First-principles data

Heusler ScCu2Ga [Fm-3m, no. 225], (110) surface, 8.6 Å thick by r2SCAN -> theoretical bandgap 0.0 eV
CaLaAgSe3 [P2_1/m, no. 11], (010) surface, 8.3 Å thick by N12-SX -> theoretical bandgap 3.0 eV
ordered Cd0.2Zn0.8Se0.6Te0.4 [Imm2, no. 44], (010) surface, 8.4 Å thick by mBEEF -> theoretical bandgap 1.6 eV
LiCaAs, (001) film, about 8 Å thick, with Sr for the outermost Ca by PBEsol -> theoretical bandgap 0.4 eV
SrPbSe2 [P4/mmm, no. 123], (110) surface, 15.4 Å thick by HISS+SOC -> theoretical bandgap 0.6 eV
Ba2MgS2I2 [I4/mmm, no. 139], (100) surface, 12.4 Å thick by HSE06 -> theoretical bandgap 3.0 eV
WMo2Si6 [Fmmm, no. 69] by HSE06 -> theoretical bandgap 0.0 eV
PtNi8 [I4/mmm, no. 139], (100) surface, 11.2 Å thick by HSEsol -> theoretical bandgap 0.0 eV
Tl2MnCl6 [Fm-3m, no. 225] by GW (G₀W₀@r2SCAN) -> theoretical bandgap 2.9 eV
BaPdSeS [P2_1/m, no. 11] by PBEsol -> theoretical bandgap 0.2 eV
Hf3TiIn [Cmcm], (110) surface, 8.1 Å film by vdW-DF3-opt2 -> theoretical bandgap 0.0 eV
ordered LaAs0.5Sb0.25P0.25 [P4/mmm, no. 123] by PBEsol -> theoretical bandgap 0.0 eV
IrGe2 [Fm-3m] by PBEsol -> theoretical bandgap 0.0 eV
Hf2ZnC [Cmcm, no. 63], (001) surface, 8.9 Å thick by vdW-DF3-opt1 -> theoretical bandgap 0.0 eV
Rb5H3Cl2 [C2/m, no. 12], (100) surface, 6.2 Å thick by GAM -> theoretical bandgap 2.0 eV
Ti3C2O [C2/m] by HISS -> theoretical bandgap 0.0 eV